W on In's site with added H near the interface of amorphous Al2O3 on bixbyite In2O3(001), 0.9 Å into the bixbyite In2O3 from interface 1 by HSE06 (remark: one site in one model; the passivant doesn't stay bonded at the defect; its depth differs with its charge; this method missed its lab check) => E_V-referenced ε(+4/+3) of bixbyite In₂O₃ 2.43 eV